La2Fe2Co12Zn3 [Cm, No. 8]
functional: r2SCAN
density: 8.18 g/cm³
energy above competing phases: 104 meV/atom
cohesive energy: 4.17 eV/atom
states at Fermi level: 0.55 per eV per atom

Ir7Si [Fm-3m, No. 225]
functional: r2SCAN
density: 20.38 g/cm³
energy above competing phases: 109 meV/atom
cohesive energy: 6.92 eV/atom
states at Fermi level: 0.54 per eV per atom

Pt3Br2Cl4 [Immm, No. 71]
functional: rev-vdW-DF2
density: 6.65 g/cm³
energy above competing phases: 72 meV/atom

LiSiB [F-43m, No. 216]
functional: r2SCAN
density: 2.45 g/cm³
energy above competing phases: 38 meV/atom
cohesive energy: 4.32 eV/atom

NiTe3 [P-3m1, No. 164], without spin polarization
functional: r2SCAN
density: 7.41 g/cm³
cohesive energy: 2.81 eV/atom
states at Fermi level: 0.638 per eV per atom

LuAuSe2 [Pnma]
functional: r2SCAN+rVV10
density: 8.89 g/cm³
energy above competing phases: 78 meV/atom
cohesive energy: 4.71 eV/atom

KBaAs [P6_3/mmc, No. 194]
functional: r2SCAN+rVV10
density: 4.25 g/cm³
cohesive energy: 3.09 eV/atom

Ni2MnTeO6 [R3]
functional: r2SCAN+U
density: 6.04 g/cm³
energy above competing phases: -4 meV/atom

NaLa2NiO6 [R-3, No. 148]
functional: r2SCAN+U
density: 6.22 g/cm³
energy above competing phases: 110 meV/atom
states at Fermi level: 0.45 per eV per atom

YMoF6 [Fm-3m, No. 225]
functional: r2SCAN+U
density: 3.28 g/cm³
energy above competing phases: 54 meV/atom

Ba(OH)2·H2O [Pm, No. 6]
functional: r2SCAN+rVV10
density: 3.83 g/cm³
energy above competing phases: 23 meV/atom
cohesive energy: 4.15 eV/atom
experiment: Ba(OH)2(H2O) (phase not stated): density 3.743 g/cm³ (powder, relative density)

PbFCl-type YOCl
functional: r2SCAN+rVV10
density: 4.66 g/cm³
energy above competing phases: -111 meV/atom
cohesive energy: 6.34 eV/atom